DFT results

[transition-state theory on rev-vdW-DF2//r2SCAN+rVV10] otherwise clean Si0.5Ge0.5(001)-2×1, strained to the lattice of Si (−2.0%), reaction H* + H* → H2(g) (recombinative desorption) at neighbouring atoms of two dimers in one row (Si-H and Si-H), 2.36 nm² cell (remark: r2SCAN+rVV10 missed its lab check on barriers; a higher saddle may lie on the way; one random arrangement of the alloy): lg(k/s⁻¹) at 400 °C = -1.4, lg(k/s⁻¹) at 600 °C = 2.2, lg(k/s⁻¹) at 800 °C = 4.5, lg(k/s⁻¹) at 1000 °C = 6.1
[transition-state theory on HSE06-D3(BJ)//r2SCAN+rVV10] α-cristobalite SiO2(101) with 4.9 single silanols per nm², etch step (*O)3HfF + HCl(g) → (*O)2HfClF···*OH (HCl adding across the Hf-O back bond; Hf in place of the reacting Si atom), 1.63 nm² cell (remark: r2SCAN+rVV10 missed its lab check on barriers; a lower adsorbed state, with the proton already passed, may exist): log10 of the rate constant in s⁻¹ for reaction from the adsorbed state at 25 °C = 8.3, log10 of the rate constant in s⁻¹ for reaction from the adsorbed state at 250 °C = 9.9, log10 of the rate constant in s⁻¹ for reaction from the adsorbed state at 600 °C = 10.7
[transition-state theory on RPBE//r2SCAN+rVV10] otherwise hydrogen-terminated Si(111) surface, reaction Cl* + H* → HCl(g) (recombinative desorption) at two neighbouring top atoms (Si-Cl and Si-H), 1.15 nm² slab cell (remark: r2SCAN+rVV10 missed its lab check on barriers; the saddle may be that of another motion): lg(k/s⁻¹) at 400 °C = -7.3, lg(k/s⁻¹) at 600 °C = -2.3, lg(k/s⁻¹) at 800 °C = 0.9, lg(k/s⁻¹) at 1000 °C = 3.0